Simulation summary

r2SCAN predicts that ZrTaC2 (P3m1) has a calculated VBM–CBM gap of 0.0 eV.
HSE06@PBE gives rutile-type zirconium(IV) oxide a calculated VBM–CBM gap of 5.6 eV. Measurements on ZrO2 (phase not stated) find a band gap of 5.6 eV.
LDA gives PrRu3C2 (P6/mmm) a calculated VBM–CBM gap of 0.0 eV.
LDA gives NiAl2 (Fm-3m) (constrained to the RhAl2 lattice) a calculated VBM–CBM gap of 0.0 eV.